First-principles data

Calculations on the reaction Si-H* + MoOCl4 → Si-(MoOCl4·H)* on H/Si(110) (1 H on each first-layer Si) (surface cell area 1.25 nm², p = 10 Pa) with transition-state theory on rev-vdW-DF2//r²SCAN+rVV10 (remark: this method missed its lab check on sticking probabilities; an electron probably moves on adsorption; the path was followed in a higher electronic state; with estimated vibrations) yield a log10 of the rate constant from the adsorbed state in s⁻¹ at 250 °C of 3.8.
With r²SCAN+rVV10, we obtain for the reaction Hf(NMe2)4 → Hf(NMe2)3* + NMe2* (Hf(NMe2)4 = tetrakis(dimethylamido)hafnium) at a full inhibitor layer of (dimethylamino)trimethylsilane (bound by SiMe3(NMe2) → SiC5H14N* + ½ H2; 1.9 per nm²) on pristine cubic TaN(100), distorted (1.54 nm² supercell) (remark: not checked against measurements; its electronic state is in doubt; the ideal slab's distortion is peculiar to this cell) a reaction energy from the separated reactants to the adsorbed products of -0.76 eV.
Calculations on the reaction [C6H5N]H* + Ru(EtCp)2 → [C6H5N]Ru(EtCp)* + EtCpH (Ru(EtCp)2 = bis(ethylcyclopentadienyl)ruthenium) at a full inhibitor layer of aniline (bound by aniline → C6H6N* + H*; 1.7 per nm²) on bare amorphous HfO2 (1.19 nm² cell, gas at 10 Pa) with transition-state theory on rev-vdW-DF2//r²SCAN+rVV10 (remark: not checked against measurements; one patch of a glass that a learned potential made; with estimated vibrations) yield a base-10 logarithm of the reverse rate coefficient in s⁻¹ at 250 °C of 4.4 and a log10 of the reactive sticking coefficient at 250 °C of -28.0.
Calculations on the reaction Ru(tmm)(CO)3 → Ru(tmm)(CO)2* + CO* (Ru(tmm)(CO)3 = tricarbonyl(trimethylenemethane)ruthenium) at a full inhibitor layer of butyltrihydroxysilane (bound by Si(nBu)(OH)3 → SiC4H11O3* + ½ H2; 5.4 per nm²), less one molecule per cell, on bare Cu(111) (1.48 nm² cell) with r²SCAN+rVV10 (remark: not checked against measurements; a lower path may exist; a surface atom is drawn up, over an unknown barrier; from a constrained structure, not a true saddle; the inhibitors move aside, over an unknown barrier; the reference layer relaxed to a lower form) yield a saddle-point energy relative to the isolated reactants of 3.85 eV, a reaction barrier from the adsorbed state of 4.27 eV and a change in transition-state energy on inhibition, inhibited minus uninhibited, most favourable site on each surface of 4.47 eV.
Calculations on the reaction CoCp(CO)2 → Co(C5H5)(CO)* + CO (CoCp(CO)2 = dicarbonyl(cyclopentadienyl)cobalt) at a full inhibitor layer of acetic acid (bound by AcOH + OH* → C2H3O2* + H2O; 3.4 per nm²), less one molecule per cell, on a-SiO₂ slab with 4.1 surface OH per nm² (surface cell area 1.45 nm², p = 10 Pa) with transition-state theory on optB88-vdW//r²SCAN+rVV10 (remark: not checked against measurements; a higher saddle may lie on the way; no saddle was found; one patch of a glass that a learned potential made; the products lie above the transition state; the slab has a lower form; with estimated vibrations) yield a log10 of the site-normalised net rate (s⁻¹) at 150 °C, parallel reactions not considered of -15.2, a log10 of the site-normalised net rate (s⁻¹) at 250 °C, parallel reactions not considered of -12.0 and a log10 of the site-normalised net rate (s⁻¹) at 350 °C, parallel reactions not considered of -9.9.
Calculations on the reaction Ru(tmm)(CO)3 → C7H5O3Ru* + H* (by C-H scission, on the surface's metal atoms; Ru(tmm)(CO)3 = tricarbonyl(trimethylenemethane)ruthenium) on bare tetragonal W₂N(001), β-Mo₂N-type (1.46 nm² supercell) with r²SCAN+rVV10 (remark: the slab has a lower form) yield a QTAIM charge of the reacting C atom at the transition state of -0.46 e and a QTAIM charge of the reacting H atom at the transition state of -0.20 e.
With transition-state theory on optB88-vdW//r²SCAN+rVV10, we obtain for the reaction HfCl4 → HfCl3* + Cl* at a full inhibitor layer of 3-hexyne (bound by hexyne → C6H10*; 0.6 per nm²) on disordered RuO₂ on Ru(0001) with an OH density of 3.8 nm⁻² (ruthenium native-oxide model) (surface cell area 1.57 nm², p = 10 Pa) (remark: not checked against measurements; its electronic state is in doubt; one patch of a glass that a learned potential made; with estimated vibrations) an Arrhenius activation energy referenced to the adsorbed state at 250 °C of 0.35 eV, a log10 of the rate constant from the adsorbed state in s⁻¹ at 250 °C of 9.8, a base-10 logarithm of the reverse rate coefficient in s⁻¹ at 250 °C of 12.6 and a log10(r_fwd / s⁻¹) per site at 250 °C, reverse reaction neglected of 4.1.
Calculations on the reaction Mo(NtBu)2(NMe2)* + H2 → MoH(NtBu)2* + HNMe2 on hydroxylated monoclinic ZrO2(-111), with 4.5 bridging OH per nm², carrying the product of O-H* + Mo(NtBu)2(NMe2)2 → O-Mo(NtBu)2(NMe2)* + HNMe2 (surface cell area 1.33 nm², p = 10 Pa) with transition-state theory on optB88-vdW//r²SCAN+rVV10 (remark: not checked against measurements) yield a log10 of the site-normalised net rate (s⁻¹) at 150 °C, parallel reactions not considered of -17.3, a log10 of the site-normalised net rate (s⁻¹) at 250 °C, parallel reactions not considered of -13.5, a log10 of the site-normalised net rate (s⁻¹) at 350 °C, parallel reactions not considered of -10.9 and a log10 of the site-normalised net rate (s⁻¹) at 450 °C, parallel reactions not considered of -9.0.